r2SCAN with a full core hole predicts that an O atom (of a hydroxyl; neighbours Zn at 1.98 Å (which has 4 O), Ga at 2.03 Å (5 O); H at 0.968 Å; 0.97 Å from the defect) at interstitial H (charge +1; as a hydroxyl; nearest metals Zn at 2.3 Å, Ga at 2.4 Å, Zn at 2.8 Å, Ga at 3.0 Å and Ga at 3.1 Å) in gallium zinc oxide (amorphous, 2 Ga per 1 Zn) (remark: such values missed their lab check; a learned potential made the glass) has a shift in the O K-edge absorption threshold with respect to the same atom without the defect of 1.02 eV and an O K-edge NEXAFS centroid shift referenced to the same atom without the defect of 0.37 eV.
r2SCAN with half a core hole predicts that an O atom (neighbours Zn at 1.96 Å (which has 4 O), Zn at 2.14 Å (4 O), In at 2.14 Å (6 O), In at 2.21 Å (3 O); 2.95 Å from the defect) at an O vacancy (charge 0; the missing O was bonded to 2 In and 1 Zn; nearest metals In at 1.6 Å, In at 1.9 Å, Zn at 3.4 Å, Zn at 3.4 Å and Zn at 3.5 Å) in a-InGaZnO4 (low density, 5.53 g/cc) (remark: such values missed their lab check; a learned potential made the glass) has a shift in the O K-edge absorption threshold with respect to the same atom without the defect of -0.10 eV and an O K-edge NEXAFS centroid shift referenced to the same atom without the defect of -0.31 eV.
r2SCAN with a full core hole gives an O atom (neighbours Zn at 1.83 Å (which has 4 O), Zn at 1.90 Å (4 O), Zn at 1.90 Å (4 O); 3.15 Å from the defect) at an O vacancy (charge 0; the missing O was bonded to 4 Zn; nearest metals Zn at 1.4 Å, Zn at 1.9 Å, Zn at 1.9 Å, Ga at 3.3 Å and Zn at 3.5 Å) in gallium zinc oxide (amorphous, 1 Ga per 5 Zn) (remark: such values missed their lab check; a learned potential made the glass) a shift in the O K-edge absorption threshold with respect to the same atom without the defect of -0.24 eV and an O K-edge NEXAFS centroid shift referenced to the same atom without the defect of 0.03 eV.
LAK with a full core hole on r2SCAN geometries predicts that an O atom (of a hydroxyl; neighbours Ga at 1.90 Å (which has 5 O), In at 2.08 Å (5 O); H at 0.987 Å; 0.99 Å from the defect) at interstitial H (charge +1; as a hydroxyl; nearest metals Ga at 2.5 Å, In at 2.7 Å, In at 2.8 Å, Ga at 3.1 Å and In at 3.1 Å) in indium gallium oxide (amorphous, 2 In per 1 Ga) (remark: such values missed their lab check; a learned potential made the glass; includes a lasting rearrangement of the glass) has a shift in the O K-edge absorption threshold with respect to the same atom without the defect of 1.80 eV and an O K-edge NEXAFS centroid shift referenced to the same atom without the defect of 1.12 eV.